Simulation summary

Task: estimate the PET-OMAD-S (machine-learned potential) result for TiTaN2 in P-6m2 (at 2 GPa).
Answer: volume per atom 9.8 Å3/atom

Q: What does PET-OMAD-S (machine-learned potential) give for pyrite palladium diselenide (ε = -2.4% along [110], all other strain components zero)?
A: The total energy per atom referenced to zero strain is 4.124 meV per atom and the stress along the uniaxial loading direction (positive for tension) is -2.952 GPa.

Q: What does PBEsol give for PdPt5Al6 in C2/m?
A: The electronic density of states near the Fermi level (within about 0.4 eV) is 0.332 states/eV per atom.

Task: estimate the vdW-DF-C09 result for a 2D slab of ZrSSe (both in-plane lattice constants changed by -0.8%) (remark: doubtful).
Answer: VBM depth below vacuum 5.66 eV

Q: What does LDA give for tetragonal NaLiTe in P4/nmm, No. 129?
A: The directional harmonic mean hole mass ⟨1/m_h*⟩⁻¹ is 0.433 m₀, the G_Hill is 16.41 GPa, the polycrystalline Young's modulus (Hill) is 41.21 GPa, the elastic stiffness constant C11 is 59.65 GPa and the elastic stiffness constant C12 is 7.64 GPa.

Task: estimate the PET-OMat-S (machine-learned potential) result for monoclinic Co2GeSi in P21, No. 4 (-1.5% uniaxial deformation along [001]).
Answer: volume per atom 11.6 Å3/atom

Task: estimate the LDA result for cubic Zn6WO8 in Fm-3m, No. 225 (4 GPa).
Answer: volume per atom 10.1 Å3/atom

Task: estimate the PBEsol+U result for tetragonal KGdRu2S6 in P4/mmm, No. 123 (remark: doubtful).
Answer: electronic density of states near the Fermi level (within about 0.2 eV) 0.918 states/eV per atom and spin polarization near E_F -4.73 %